Within DFT (PBEsol), tetragonal Lu2O3 in P-4m2 (on the lattice of Gd2O3) is found to have a mean distance to the closest neighbouring atom of 2.265 angstrom and an average Lu-site bond length (6 nearest neighbors) of 2.305 angstrom.
Within DFT (PBE), rhombohedral SiSn in R3m is found to have a cell volume per atom of 28 Å³ per atom.
A 2D sheet of CdP2SnS6 was studied in optB88-vdW, where its ionization energy equals 6.1 eV.
monoclinic HfZrO4 in Pc (+2.25% biaxial strain in the (010) plane) was studied in DFT (PBE), where its directionally averaged hole effective mass (harmonic mean) equals 1.843 mₑ, its strain-induced change in total energy equals 15.04 meV atom⁻¹ and its average in-plane stress (tensile positive) equals 9.520 GPa.
Within WC, Cu in Fm-3m is found to have a density of electronic states g(E) within roughly 0.2 eV on either side of the Fermi level of 0.298 states/eV per atom, an average electron speed at the Fermi level of 10.90 10⁵ m/s, an elastic modulus C11 of 205.8 GPa, an elastic modulus C12 of 163.1 GPa and an elastic modulus C44 of 105.0 GPa. In experiments on Cu (Fm-3m), the C11 is 168.4 GPa (single crystal, 300 K, adiabatic), the C12 is 121 GPa (fcc, single crystal, 298 K) and the C44 is 75.8 GPa (fcc, single crystal, 298 K).
Within DFT (PBEsol), rhombohedral InAlO3 in R-3c is found to have a heat of formation of -2.3 eV per atom.
Within DFT (PBE), full-Heusler TiRu2Al is found to have a bulk modulus B0 of 210 GPa.
Within PET-MAD-S 1.6 (machine-learned potential), cubic Li2PdCd in Fm-3m is found to have a lowest zone-center optical phonon frequency (negative if imaginary) of 96.78 cm⁻¹.
Within PBE+D3(BJ), rhombohedral In2Ga2AlP5 in R3m is found to have a cell volume per atom of 22 Å³ per atom.
CaMg2Al2 in Cm was studied in PET-OMat-S (machine-learned potential) (remark: without LO-TO splitting), where its maximum zone-center phonon frequency (no LO-TO splitting) equals 346 cm⁻¹.
Within GW (G0W0 from PBE), monoclinic Mg2CdZnO4 in Pm (+2% biaxial strain in the (001) plane) is found to have a calculated minimum direct energy gap of 2.401 eV.
Within rigid-ion Morse (force field), tetragonal GeSiO4 in I4_1md (-0.5% biaxial strain in the (001) plane) is found to have a cell volume per atom of 9 Å³ per atom.
Pb2GeSi5 in Cm was studied in PET-MAD-S 1.6 (machine-learned potential), where its cell volume per atom equals 25 Å³ per atom.
half-Heusler LiZnAs in F-43m was studied in DFT (PBE), where its lowest zone-center optical phonon frequency (negative if imaginary) equals 172.5 cm⁻¹.
Within DFT (PBEsol), monoclinic Pb8S7Se in P2/m (+1.5% biaxial strain in the (001) plane) is found to have a cell volume per atom of 26 Å³ per atom.
Within GW (G0W0 from PBEsol), trigonal SiC in P3m1 (+1.2% biaxial strain in the (10-10) plane) is found to have a calculated minimum direct energy gap of 3.761 eV. Measurements on unstrained SiC (cubic, F-43m) find a smallest direct gap of 6.0 eV (300 K).